Calculated properties

HSE06 + transition-state theory with r2SCAN prefactors predicts that V_O defect in amorphous In-Zn oxide, In/Zn = 1/3 (153-atom sample no. 3) (remark: a learned potential made the glass; not checked against measurements; the highest saddle's energy is only estimated) has a log10 of the defect's diffusivity in cm²/s (charge +2, at 100 °C) of -23.6, a log10 of the defect's diffusivity in cm²/s (charge +2, at 200 °C) of -18.9, a log10 of the defect's diffusivity in cm²/s (charge +2, at 300 °C) of -15.9 and a log10 of the defect's diffusivity in cm²/s (charge +2, at 400 °C) of -13.7.

DD-r2SCAN predicts that a vacancy of Ge in diamond-cubic Ge (Fd-3m) (net spin 1 μB at charge -3 and 0 μB at charge -4) (remark: one charge would lose its carrier to a band; such values missed their lab check) has a vertical emission energy if radiative (hole capture at charge -4) of 0.68 eV.

r2SCAN ΔSCF predicts that the hydrogen–phosphorus complex (H_i–P_S) in 2H-moly disulfide (2H polytype, at the measured lattice, charge 0, atom: P with 1 H at 1.40 Å, 3 Mo at 2.37 Å and 1 S at 2.96 Å, part of the defect) (remark: such values missed their lab check, which had only other elements) has a core-level P 2p binding-energy shift (relative to P on S's site at charge -1) of 1.61 eV, an initial-state part of the P 2p shift (relative to P on S's site at charge -1) of 1.37 eV and a final-state (screening) part of the P 2p shift (relative to P on S's site at charge -1) of 0.24 eV.

r2SCAN-D4//PBE0-D3(BJ) predicts that the gas-phase reaction LaCp2(NHMe) → LaCp2 + NHMe (remark: not checked against measurements) has a bond dissociation enthalpy at 298 K of 338.2 kJ/mol.

RPBE predicts that elemental tantalum (Ta) (Im-3m) (in shear on (112) along [-1-11], other stresses relaxed) (remark: past the first instability in r2SCAN) has a true shear stress (at 17.5% shear strain) of 5.94 GPa, a true shear stress (at 19.1% shear strain) of 5.98 GPa, a true shear stress (at 21% shear strain) of 5.93 GPa and a true shear stress (at 24.5% shear strain) of 5.30 GPa.

r2SCAN-D4//ωB97X-D3(BJ) gives the complex of Rh(SiH3)(CO)2 with SiH3Cl resulting from gas-phase silyl group transfer between RhCl(CO)2 and Si2H6 (singlet) (remark: not checked against measurements) an enthalpy at 298 K relative to the separated reactants of -139.3 kJ/mol.

GGA-PBEsol gives Zr5AgSb3 (P63/mcm) (r2SCAN structure) a product ρλ of resistivity and mean free path (constant mean free path, along a) of 38.6 ×10⁻¹⁶ Ω m², a product ρλ of resistivity and mean free path (constant mean free path, along c) of 14.5 ×10⁻¹⁶ Ω m² and a product ρλ of resistivity and mean free path (constant mean free path, from the conductivity's mean over directions) of 24.8 ×10⁻¹⁶ Ω m².

HSE predicts that Hf_i near the m-HfO2(001)/a-SiO2 interface (1.1 Å into the amorphous SiO2 from interface 2, bonded to 5 O at charge +4, bonded to 6 O at charge -2) (remark: one site in one model; the defect moves or rebonds away from this site) has a net spin moment (charge state -1) of 1 μB, a length of the Hf atom's shortest bond, to O (charge state -1) of 1.949 Å, an intrinsic atomic orbital (IAO) charge of the Hf atom (charge state -1) of 1.59 e and a largest Hirshfeld spin of one atom, on Si (charge state -1) of 0.45 μB.